Simulation summary

We ran DFT-PBEsol on a neutral Ti vacancy (3-fold site) in MnTi2SnO6 [R3] (40-atom cell) and found that its total spin moment per cell is 20 μB and its maximum local spin moment is 4.373 μB.
We ran rSCAN on the (0001) hcp Sc surface [P63/mmc, no. 194] (5.1 Å slab) and found that its density of states N(E) averaged over approximately EF ± 0.2 eV is 2.611 states/eV per atom.
When tetragonal LaOI [P4/nmm, no. 129] is calculated with vdW-DF-cx, the effective mass of electrons is 0.88 m_0.
When the (11-20) trigonal Al2GaAs3 surface [P3m1, no. 156] (8.0 Å slab) is calculated with DFT-PBEsol, the valence band maximum below the vacuum level is 5.27 eV.